## orthorhombic MgZn₃O₄ [No. 31]
DFT-r2SCAN results
NN Mg–O separation: 1.96 Å
NN Zn–O separation: 1.97 Å

## tetragonal BeCdSi₂P₄ [No. 82], Si monovacancy, Wyckoff position 2b at (0, 0, 0.5)
r2SCAN with HSE06 band edges results
charge-state transition level (2+/0) referenced to the VBM: 0.37 eV
charge-state transition level (2+/0) under the CBM: 1.69 eV

## orthorhombic La₂NiRhZn₄ [No. 38], (001) slab, terminated by half a layer of La over 2 Zn and Ni
DFT-r2SCAN results
work function φ: 2.9 eV

## monoclinic ZrO₂, defect pair of an O monovacancy and a Si dopant on a Zr site
DFT-r2SCAN results
metastable charge-state transition level (2+/+) referenced to the VBM: 3.41 eV
metastable charge-state transition level (+/0) referenced to the VBM: 3.24 eV

## orthorhombic Sr₂Sn [No. 62], Li dopant on a Sr site, 4c position, (x, y, z) = (0.15, 0.25, 0.57), growth chemical potentials minimizing the defect's E_form
r2SCAN with HSE06 band edges results
formation energy in the 0 charge state with the Fermi level at the valence band maximum: 0.67 eV
formation energy in the -1 charge state with the Fermi level at the valence band maximum: 0.68 eV

## monoclinic BiTeI [No. 11], interstitial Bi
r2SCAN+rVV10 with HSE06 band edges results
remark: further charges may be stable; From another starting structure this defect rearranged the whole cell, so a lower form exists, its energies are upper limits, and its levels may be wrong
no. of unpaired electrons for defect charge +3: 0.00
no. of unpaired electrons for defect charge +2: 1

## trigonal YOF, Ru interstitial, optimal growth conditions for forming the defect
r2SCAN with HSE06 band edges results
formation energy in the -2 charge state with the Fermi level at the valence band maximum: 18.74 eV

## bixbyite In₂O₃, defect pair of a Zn dopant on an In site and a Zn dopant on an In site
PBE0 results
Eb for (Zn_In-Zn_In)[0] formed from Zn_In[0] + Zn_In[0] (positive = bound): 1.47 eV
Eb for (Zn_In-Zn_In)[2−] formed from Zn_In[−] + Zn_In[−] (positive = bound): -0.34 eV